First-principles data

When K<sub>3</sub>TaNb<sub>2</sub>O<sub>9</sub> (P4mm) is calculated with GGA-PBEsol, the a is 3.978 Å, the c lattice constant is 12.08 Å, the density is 5.453 g/cm^3, the avg. NN distance r<sub>NN</sub> is 2.111 Å, the minimum distance from Nb to its nearest neighbors is 1.891 Å and the longest Nb–X distance (X = first-shell neighbor) is 2.135 Å.
When PdPt<sub>3</sub>SiGe<sub>3</sub> (Pm) (under biaxial strain of -1.6% in the (010) plane) is calculated with GGA-PBEsol, the a is 5.601 Å, the b lattice parameter is 3.717 Å, the c lattice constant is 5.997 Å, the density is 12.47 g/cm^3, the avg. NN distance r<sub>NN</sub> is 2.460 Å and the minimum distance from Pd to its nearest neighbors is 2.476 Å.